Simulation summary

BiSeBr, sheet by DFT-HSE06 → computed widest gap near the Fermi level 2.260 eV, computed gap between filled and empty levels 2.260 eV
Rh-Ag-Zn compound Rh₂AgZn₃ (Cmmm), (010)-oriented surface, 19.0 Å thick film by DFT-HSE06 → work function 4.54 eV
černýite (Cu₂CdSnS₄), Na substitutional on Sn, 1/4 substitution by r²SCAN+rVV10 (remark: doubtful: the moment doesn't fit the electron count, so bands are partly filled on this k-mesh) → net spin moment of the cell 1.548 μB, largest spin moment on one atom 0.097 μB
Fe-Co-Pt-Ni compound Fe₂CoPt₃Ni₂ (Pmmm), Mn substitutional on Fe, 1/8 substitution by DFT-r2SCAN → density of states within about 0.4 eV of the Fermi level 0.450 states/eV per atom, spin polarisation near the Fermi level -36.54 %, net spin moment of the cell 45.09 μB, largest spin moment on one atom 3.890 μB